First-principles data

Crystal  Symmetry  Theory  Remark  SnGe$_{2}$SeTe$_{2}$–SnGe$_{2}$SeS$_{2}$ mixing energy (P3m1 endmembers as reference) [meV atom⁻¹]
SnGe2SeTeS  No. 8  MACE-MPA-0 (machine-learned potential)  doubtful: the cell and its end members may not have kept one structure  4.164